At the ωB97M-V//r²SCAN+rVV10 level, EtOH adsorbed on α-cristobalite SiO2(101) with 4.9 Si-CH3 per nm² (intact molecule, surface coverage 0.61 nm^-2) (remark: not checked against measurements) shows an adsorption energy, defined as E(adsorbate/surface) − E(surface) − E(free adsorbate) of -0.44 eV.